## TlGeI3 (Pm-3m)
PET-OMat-S (machine-learned potential) results
softest optical mode frequency at q = 0 (negative if unstable): -86.22 cm⁻¹

## GaN, +4.5% shear strain between [1-100] and [0001]
PBEsol results
softest optical mode frequency at q = 0 (negative if unstable): 137.4 cm⁻¹

## TcO3 (#221)
PBE results
softest optical mode frequency at q = 0 (negative if unstable): 272.6 cm⁻¹

## GeSi5 (#51)
SevenNet-0 (machine-learned potential) results
softest optical mode frequency at q = 0 (negative if unstable): 82.70 cm⁻¹

## LaYN2 (P4/mmm)
LDA results
remark: doubtful: differences from other cells or methods may come from unequal k-meshes, smearings or other settings
softest optical mode frequency at q = 0 (negative if unstable): -369.6 cm⁻¹

## Ga2AlSbAs2 (#156)
PET-OMAD-S (machine-learned potential) results
softest optical mode frequency at q = 0 (negative if unstable): 50.29 cm⁻¹

## In2GeSiO7 (#8), -1.5% biaxial strain in the (100) plane
MACE-MPA-0 (machine-learned potential) results
softest optical mode frequency at q = 0 (negative if unstable): 93.77 cm⁻¹

## CaCdZnS3 (#156), +2% biaxial strain in the (0001) plane, other dimensions held
PBE results
softest optical mode frequency at q = 0 (negative if unstable): 41.84 cm⁻¹
relative permittivity ε_r (electronic contribution, averaged over directions): 5.266
polarization-averaged long-wavelength refractive index: 2.295

## ZrSSe (P-3m1)
PBE+D3(BJ) results
softest optical mode frequency at q = 0 (negative if unstable): 30.90 cm⁻¹

## ordered In0.5Ga0.5N (#156), -1.5% uniaxial strain along [1-100]
GFN1-xTB (tight binding) results
softest optical mode frequency at q = 0 (negative if unstable): 78.69 cm⁻¹

## Li2YBiS4 (#12)
SevenNet-l3i5+D3(BJ) (machine-learned potential) results
softest optical mode frequency at q = 0 (negative if unstable): 65.53 cm⁻¹

## Co4BC (#97)
PET-OMat-S (machine-learned potential) results
softest optical mode frequency at q = 0 (negative if unstable): -29.36 cm⁻¹